DFT results

PBEsol run on h-BN (P63/mmc), C on B's site next to Si on B's site, at the measured lattice, charge 0, C1 symmetry finished: shortest C–N bond length at the defect = 1.327 Å